DFT results

Sn(101)/YZn(111) interface, lattice match 4 / r2SCAN+rVV10 / work of separation 2.16 J/m² / shortest distance across 2.71 Å / contact potential 1.81 eV
MgWO$_{4}$(010)/HgCdTe$_{2}$(100) [zincblende (110)] interface, lattice match 2 / r2SCAN+rVV10 / work of separation 0.231 J/m² / shortest distance across 3.07 Å / interface dipole 0.252 eV
AlInAs$_{2}$(100) [zincblende (110)]/NaHF$_{2}$(01-12) interface / r2SCAN+rVV10 / work of separation 0.645 J/m² / shortest distance across 1.81 Å / interface dipole 2.01 eV
SrZn$_{2}$As$_{2}$(0001)/ZrS$_{2}$(0001) interface / r2SCAN+rVV10 / work of separation 0.382 J/m² / shortest distance across 2.59 Å / interface dipole -0.654 eV
C2/m CuAl(11-2) on P21/c As2Se3(010) / r2SCAN+rVV10 (remark: this method failed a lab check: work of separation) / work of separation 1.03 J/m²
RhTe(10-10)/Cu(110) interface, lattice match 3 / r2SCAN+rVV10 / work of separation 1.92 J/m² / shortest distance across 2.45 Å / contact potential 0.270 eV
Ca$_{2}$AsI(0001)/WS$_{2}$(0001) interface / r2SCAN+rVV10 / work of separation 0.165 J/m² / shortest distance across 3.69 Å / interface dipole -0.130 eV
NdB$_{3}$O$_{6}$(10-1)/CaZn$_{2}$As$_{2}$(10-11) interface / r2SCAN+rVV10 / work of separation 0.509 J/m² / shortest distance across 2.21 Å / interface dipole -0.469 eV